crystal; space group; system; functional; result
PdNiSi2; P4mm; at p = 4.5 GPa; GGA-PBEsol; lowest Γ-point phonon frequency excluding acoustic modes (imaginary reported as negative) 160.9 cm-1
TiBiAl2O6; R3; -; SevenNet-0 (machine-learned potential); lowest Γ-point phonon frequency excluding acoustic modes (imaginary reported as negative) 122.6 cm-1
elemental phosphorus (P); Cmce; (010) plane strained biaxially by +0.8%; PBE+D3(BJ); lowest Γ-point phonon frequency excluding acoustic modes (imaginary reported as negative) 92.98 cm-1
ZnInAlO4; Imma; -; MACE-MPA-0+D3(BJ) (machine-learned potential); lowest Γ-point phonon frequency excluding acoustic modes (imaginary reported as negative) 97.54 cm-1
Al2SeS; -; sheet; DFT-LDA; lowest Γ-point phonon frequency excluding acoustic modes (imaginary reported as negative) 70.63 cm-1
HfTa2Nb2N5; R3m; -; PET-OMat-S (machine-learned potential); lowest Γ-point phonon frequency excluding acoustic modes (imaginary reported as negative) 67.73 cm-1
AlB2-type zirconium boride; P6/mmm; -; PET-OMat-S (machine-learned potential); lowest Γ-point phonon frequency excluding acoustic modes (imaginary reported as negative) 449.2 cm-1
K3ClI2; P-3m1; (11-20) plane strained biaxially by -1.2%; GGA-PBEsol; "lowest Γ-point phonon frequency excluding acoustic modes (imaginary reported as negative) 44.59 cm-1; one-third of the trace of the high-frequency dielectric tensor 2.831; isotropically averaged refractive index n(λ → ∞) 1.683"
boron nitride (BN); -; sheet; GGA-PBEsol; lowest Γ-point phonon frequency excluding acoustic modes (imaginary reported as negative) 799.5 cm-1
Hf2ZrS6; C2/m; (001) plane strained biaxially by -4.5%; PET-OMat-S+D3(BJ) (machine-learned potential); lowest Γ-point phonon frequency excluding acoustic modes (imaginary reported as negative) 52.55 cm-1
NaTlSb2Se4; C2/m; -; GGA-PBEsol; lowest Γ-point phonon frequency excluding acoustic modes (imaginary reported as negative) 47.29 cm-1
AgNaO; P4/nmm; -; GGA-PBE; lowest Γ-point phonon frequency excluding acoustic modes (imaginary reported as negative) -138.9 cm-1
Sb2Te3; R-3m; +2% biaxial strain in the (0001) plane; optB88-vdW; lowest Γ-point phonon frequency excluding acoustic modes (imaginary reported as negative) 19.84 cm-1
Cd2PI; P3m1; +3% strain along the [11-20] axis, no transverse cell relaxation; DFT-LDA; lowest Γ-point phonon frequency excluding acoustic modes (imaginary reported as negative) 29.01 cm-1
GeSiC2; R3m; -; PET-OMAD-S (machine-learned potential); lowest Γ-point phonon frequency excluding acoustic modes (imaginary reported as negative) 189.2 cm-1
MgAg; Cmcm; -; r²SCAN; lowest Γ-point phonon frequency excluding acoustic modes (imaginary reported as negative) 44.15 cm-1
InGaP2; P3m1; -; GFN1-xTB (tight binding); lowest Γ-point phonon frequency excluding acoustic modes (imaginary reported as negative) 54.50 cm-1
ferroelectric lithium metatantalate; -; -; MACE-MPA-0 (machine-learned potential); lowest Γ-point phonon frequency excluding acoustic modes (imaginary reported as negative) 132.4 cm-1
GaAlN2; R3m; (11-20) plane strained biaxially by +3%; PET-MAD-S 1.6 (machine-learned potential); lowest Γ-point phonon frequency excluding acoustic modes (imaginary reported as negative) 186.5 cm-1
InGaNSb; Pmm2; -; DFT-LDA; lowest Γ-point phonon frequency excluding acoustic modes (imaginary reported as negative) 83.64 cm-1
MgPbO2; P4mm; -; vdW-DF-cx; lowest Γ-point phonon frequency excluding acoustic modes (imaginary reported as negative) 183.3 cm-1
ZrMoCoSi2; I-4m2; -; MACE-MPA-0 (machine-learned potential); lowest Γ-point phonon frequency excluding acoustic modes (imaginary reported as negative) 107.1 cm-1
TaP; P-6m2; -; GGA-PBEsol; lowest Γ-point phonon frequency excluding acoustic modes (imaginary reported as negative) 347.1 cm-1
CaAgGaSb2; P3m1; -; SevenNet-0 (machine-learned potential); lowest Γ-point phonon frequency excluding acoustic modes (imaginary reported as negative) 38.47 cm-1